{"compound": "amorphous InGaZnO4 of low density (4.75 g/cm³)", "system": "O atom (neighbours Zn at 1.89 Å (which has 4 O), In at 2.06 Å (5 O), In at 2.11 Å (5 O); H at 2.29 Å; 2.29 Å from the defect) at interstitial H (charge 0; as H on metal; nearest metals In at 2.3 Å, In at 2.5 Å, In at 2.6 Å, Ga at 2.7 Å and In at 2.8 Å)", "method": "LAK on r2SCAN geometries", "remark": "a learned potential made the glass; the structure isn't a minimum in HSE06; this form is never the stable one in HSE06", "¹⁷O isotropic hyperfine coupling constant [MHz]": -52.4, "¹⁷O hyperfine principal value (smallest in magnitude) [MHz]": -36.7, "¹⁷O hyperfine principal value (intermediate in magnitude) [MHz]": -37.5, "largest-magnitude principal value of the ¹⁷O hyperfine tensor [MHz]": -82.9}